crystal  symmetry  case  functional  remark  calculated band gap [eV]  experiment
ordered Cs0.5K2.5As  P3m1  fixed CsK5P2 cell  SCAN+rVV10  -  0.4  -
Ni2MoTe6  C2/m  -  DFT-HSE06  not the ground state  0.0  -
BaSiP2O8  C2/m  (001) biaxial strain, ε = -1.6%  DFT-HSE06  -  7.4  -
Ti2NbCo6Ni3  R3m  (11-20) plane strained biaxially by +1%, remaining dimensions unchanged  DFT-PBEsol  -  0.0  -
Cd2Pb3SnS6  P3m1  on the lattice of Mg2Pb3SnS6  DFT-HSE06  -  0.5  -
Cd7HgSeTe7  Pmm2  -  DFT-HSE06  -  1.1  -
Li2CdSiS2Te2  C2  -  DFT (LDA)  -  1.6  -
SiH4  I-43m  at 1 GPa  mBEEF  -  7.3  -
A15 W  -  ε_[111] = +2%, uniaxial  OFR2  -  0.0  unstrained W (β, Pm-3n): band gap = 0 eV (a metal, no gap)
CsGeO6Cl  P312  ε_[11-20] = -0.8%, uniaxial  mBEEF  -  2.9  -
PdPt4Ni3  I4/mmm  (110) biaxial strain, ε = +1%  DFT-HSE06  -  0.0  -
HgInPS  R3m  -  DFT-HSE06  -  0.9  -